Simulation summary

At the DFT-PBE level, the LiBaIr (11-20) surface [P63/mmc, #194] shows an E_vac − EF of 2.4 eV.
At the DFT-r2SCAN level, CaNd4S5F4 [P4/nmm] shows a formation energy of -3.2 eV/atom.
According to DFT-r2SCAN, Si: the Si(001) surface with 2 F and 1 Si added, structure 62eeec has an E − E_start of -3.24 eV.
According to DFT-r2SCAN, Rb2HfTeO6 [Fm-3m] has a mean atomic volume of 13 Å^3/atom.